DFT results

crystal & space group & system & theory & remark & result \\
\hline
the gas-phase dissociation NCl3 → NCl2 + Cl & - & - & r²SCAN-D4//ωB97X-D3(BJ) & not checked against measurements & ΔE$_{diss}$(0 K) 1.29 eV \\
Sb on In's site beside a vacancy of Se in free-standing monolayer InSe & - & - & HSE06 & such sites, shapes and spins missed their lab check & spin magnetic moment per supercell, charge state -2 0.0 Bohr magnetons; Sb–In bond length to the nearest neighbor (q = -2) 2.84 Å; Sb Bader charge, charge state -2 -0.17 e \\
Ru(0001), with a full layer of H in fcc hollows & - & reaction BuSH → SBu* + H* (by S-H scission; BuSH = butanethiol), 1.01 nm² cell & r²SCAN+rVV10 & - & Bader net atomic charge of the reacting S at the saddle point -0.21 e; Bader net atomic charge of the reacting H at the saddle point 0.06 e \\
regular As-As bond near the Al$_{2}$O$_{3}$/As-terminated In$_{0.5}$Ga$_{0.5}$As(001) interface & - & 1.2 Å into the In0.5Ga0.5As from interface 2, the lower As-terminated (001) face of In0.5Ga0.5As against Al2O3, total charge 0, reaction: As-As + H2 → As-H + H-As & RPBE & one path at one site in one model; a higher saddle may be missing; more than one step, with one saddle converged; not checked against measurements & energy of the transition state with respect to the neutral site plus free H$_{2}$ 1.51 eV \\
aqueous [MnF2(H2O)4] & - & octahedral, sextet & ωB97M-V/SMD//B3LYP-D4 with no outer waters & - & Wiberg index for the manganese–fluorine bond 0.24; Mn–OH2 Wiberg bond index 0.12 \\
OsAl & Pm$\bar{3}$m & migration of a lattice Os atom into a neighboring V_Os site, jump distance 3 Å, fractional displacement (1, 0, 0) & RPBE & not checked against measurements & migration barrier 2.67 eV \\
hydroxylated bixbyite In2O3(111), with 3.4 bridging OH per nm² & - & band of the skeletal bend at Mo bonded to Cl and three O (mixed with the skeletal bend at In bonded to six O; 3 modes per cell) at the reacting site after the step O-H* + MoO2Cl2 → O-MoO2Cl* + HCl, 1.8 nm² cell & r²SCAN+rVV10 & not checked against measurements; the product may have lower forms & IR intensity per cell with the field normal to the surface 8.2 km/mol \\
MgSiO$_{3}$ (amorphous) & - & reaction Si-O + HF → Si-F + H-O of one molecule with one Si-O bond, at a 1.61 Å scissile bond chosen as representative, where the attacked silicon has 4 O ligands and the leaving oxygen binds 2 Si and 1 Mg at 126° and 130° to the bond & r²SCAN on r²SCAN+rVV10 geometries & barely checked against measurements; a learned potential made the glass; other bonds change too; probably about 0.2 eV too low, to judge by coupled cluster on molecules; the search is unsure in glasses with a metal; includes the molecule's move from another atom, where it may react more easily; the attacked bond doesn't fully break; a higher saddle may lie on the way & E$_{a}$ (from the molecule's lowest state next to the bond) 1.48 eV \\
argon–thallium neutral-atom pair in isolation & - & head-on impact, CM-frame energies, lowest electronic state obtained & scalar-relativistic PBE0 & not checked against measurements & r$_{min}$(E = 300 eV) 0.872 Å; r$_{min}$(E = 1000 eV) 0.629 Å; r$_{min}$(E = 3000 eV) 0.4403 Å \\
CuAl2 & I4/mcm & free-standing 1.12 nm thick (101) film, 18 atomic layers, both faces Al-terminated and cut 0.34 Å above the next Cu layer, 300 K, current along [010] & r2SCAN & not checked against measurements; partly reconstructed from the ideal cut & width-normalized ballistic conductance at ΔE$_{F}$ = -0.2 eV 9.01 G₀/nm; width-normalized ballistic conductance at ΔE$_{F}$ = -0.1 eV 8.51 G₀/nm; width-normalized ballistic conductance at ΔE$_{F}$ = +0.1 eV 9.00 G₀/nm; width-normalized ballistic conductance at ΔE$_{F}$ = +0.2 eV 9.37 G₀/nm \\
reaction C6H6* → CHCHCHCHCHCH* on Mo(110) & - & - & rev-vdW-DF2 & not checked against measurements & energy change of the surface reaction, each species adsorbed on its own -0.18 eV \\
one Cd atom on free-standing monolayer 1H-WSe2 with two Se vacancies, one in each face and as close as they can be & - & - & rev-vdW-DF2 on r²SCAN+rVV10 geometries & the same calculation in r2SCAN+rVV10 missed its lab check & E$_{bind}$ at the most favourable binding site, free-atom reference, positive when bound 0.25 eV; transition-state energy for penetration relative to the free atom 2.95 eV; ΔE$_{min}$ (ref. adatom on pristine sheet) -0.09 eV; saddle-point energy for permeation through the sheet, relative to an adatom on the pristine sheet 3.11 eV \\
Cu (copper) & Fm$\bar{3}$m & under uniaxial compression along [111], all other stress components relaxed & r2SCAN & - & elastic strain energy per atom under a compressive strain of 0.8% 0.6 meV per atom; elastic strain energy per atom under a compressive strain of 2% 3.4 meV per atom; elastic strain energy per atom under a compressive strain of 4% 13.9 meV per atom; elastic strain energy per atom under a compressive strain of 6% 31.8 meV per atom; elastic strain energy per atom under a compressive strain of 8% 57.2 meV per atom; elastic strain energy per atom under a compressive strain of 10% 89.8 meV per atom \\
TiB$_{2}$ (titanium diboride) & P6/mmm & interstitial Cu (Cu$_{\mathrm{i}}$) diffusion & PBEsol on r²SCAN geometries & not checked against measurements & migration barrier within the (001) plane 1.04 eV; E$_{m}$ (3D) 1.72 eV; relative energy of the true interstitial configuration, referenced to the most stable configuration with the atom on a host site 0.61 eV; diffusion barrier between interstitial sites, excluding paths that rest on a host atom's site 0.43 eV \\
α-aluminium fluoride & - & F-site Si & DD-RSH-CAM & - & nearest-neighbor Si-F distance (charge state +3) 1.60 Å; distance of the Si atom from the lattice site, charge +3 0.98 Å; nearest-neighbor Si-F distance (charge state +2) 1.65 Å; distance of the Si atom from the lattice site, charge +2 1.02 Å; nearest-neighbor Si-F distance (charge state +1) 1.71 Å; distance of the Si atom from the lattice site, charge +1 0.91 Å \\
amorphous InGaZnO4 of low density (5.24 g/cm³) & - & Ga atom (with a share of the trapped electrons; neighbours O at 1.88, 1.91 and 1.93 Å; nearest metal Zn at 2.51 Å; 1.46 Å from the defect) at an O vacancy (charge 0; the missing O was bonded to 1 In, 1 Ga and 1 Zn; nearest metals Ga at 1.5 Å, Zn at 1.7 Å, In at 2.3 Å, Zn at 3.0 Å and Zn at 3.2 Å) & HSE06 ΔSCF on r²SCAN geometries & not checked against measurements; a learned potential made the glass; the structure isn't a minimum in HSE06 & Ga 2p chemical shift in binding energy, referenced to the average of all Ga sites in the defect-free film -0.47 eV \\